First-principles data

At the r2SCAN level, interfacial Si in the coincidence cell of Cu(111) on Ta-terminated trigonal Ta2N(0001) (area per solute 0.72 nm², supercell with 13:9 surface cells, rotation angle 13.9°, in-plane strains in Ta2N of -1.2% and -1.2%) (remark: not checked against measurements; an idealized interface, with no sites tried inside the Ta2N; the conductor would break within itself first) shows a solute segregation energy to the free Ta2N fracture surface relative to a substitutional site in bulk Cu (negative if bound) of -0.38 eV.
According to r2SCAN, titanium at the Σ5 (310)[001] symmetric tilt grain boundary in fcc copper (solute coverage of one atom per 0.81 nm²) (remark: not checked against measurements) has a segregation energy to the free surface, referenced to a substitutional solute in bulk Cu, most favourable site on either fracture surface (negative favours segregation) of -0.20 eV.
According to r2SCAN, Sn at the coincidence interface of Cu(111) with Ta-terminated rock-salt TaN(111) (one solute atom per 0.72 nm², matched at 13:9 surface cells, rotated by 13.9°, TaN strained by -2.3% and -2.3%) (remark: not checked against measurements; an idealized interface, with no sites tried inside the TaN; the partner has distorted; the conductor would break within itself first) has a solute free-surface segregation energy, Cu fracture surface vs bulk Cu substitutional site (negative if favourable) of -1.51 eV.
According to r2SCAN, interfacial Sn in the Cu(111)/Si3N4(0001) coincidence interface (beta polymorph of Si3N4) (area per solute 0.50 nm², supercell with 9:1 surface cells, rotation angle 0°, in-plane strains in Si3N4 of -0.3% and -0.3%) (remark: not checked against measurements; an idealized interface, with no sites tried inside the Si3N4; the conductor would break within itself first; the fracture surfaces are metastable; includes a transfer of charge that parted faces wouldn't have) has a solute segregation energy to the free Si3N4 fracture surface relative to a substitutional site in bulk Cu (negative if bound) of -1.14 eV.
According to r2SCAN, In-segregated Cu(111)/Ru(0001) coincidence interface (interfacial solute density of one atom per 0.72 nm², 13:12 surface cells in coincidence at 16.1°, ruthenium layer strained by -2.7% and -2.7%) (remark: not checked against measurements; an idealized interface, with no sites tried inside the Ru; the conductor would break within itself first) has a solute segregation energy from a bulk Cu substitutional site to the Ru fracture surface (negative = favourable) of -1.06 eV.
According to r2SCAN, Ti at the coincidence interface of Cu(111) with O-terminated α-quartz SiO2(0001) (one solute atom per 0.66 nm², matched at 4:1 surface cells, rotated by 0°, SiO2 strained by 2.8% and 2.8%) (remark: not checked against measurements; an idealized interface, with no sites tried inside the SiO2; the conductor would break within itself first; the bare oxygen-rich face may have a lower form) has a solute free-surface segregation energy, Cu fracture surface vs bulk Cu substitutional site (negative if favourable) of -0.63 eV.
At the r2SCAN level, interfacial Ag at coincident Cu(111)/w-AlN(000-1) (N-terminated) (area per solute 0.72 nm², supercell with 13:9 surface cells, rotation angle 13.9°, in-plane strains in AlN of -2.2% and -2.2%) (remark: not checked against measurements; an idealized interface, with no sites tried inside the AlN; the fracture surfaces are metastable; the conductor would break within itself first) shows a solute free-surface segregation energy, Cu fracture surface vs bulk Cu substitutional site (negative if favourable) of -0.92 eV.
At the r2SCAN level, Ge at the Cu(111)/TiN(111) coincidence interface with N-terminated TiN (area per solute 0.66 nm², supercell with 4:3 surface cells, rotation angle 30°, in-plane strains in TiN of -2.4% and -2.4%) (remark: not checked against measurements; an idealized interface, with no sites tried inside the TiN) shows a solute free-surface segregation energy, Cu fracture surface vs bulk Cu substitutional site (negative if favourable) of -0.83 eV.
According to r2SCAN, Hf at the coincidence interface of Cu(111) with bcc Ta(110) (one solute atom per 0.78 nm², matched at 14:10 surface cells, rotated by 10.2°, Ta strained by 3.1% and -2.7%) (remark: not checked against measurements; an idealized interface, with no sites tried inside the Ta; the conductor would break within itself first) has a solute free-surface segregation energy, Cu fracture surface vs bulk Cu substitutional site (negative if favourable) of -0.17 eV.
According to r2SCAN, Mg at the Cu(111)‖3C-SiC(111) coincidence interface, SiC being Si-terminated (area per solute 0.72 nm², supercell with 13:9 surface cells, rotation angle 13.9°, in-plane strains in SiC of -1.4% and -1.4%) (remark: not checked against measurements; an idealized interface, with no sites tried inside the SiC; the conductor would break within itself first; includes a transfer of charge that parted faces wouldn't have) has a solute segregation energy to the free SiC fracture surface relative to a substitutional site in bulk Cu (negative if bound) of -0.96 eV.